According to r²SCAN, GaO (gallium oxide) (Pnnm) has a bulk modulus K of 26 GPa.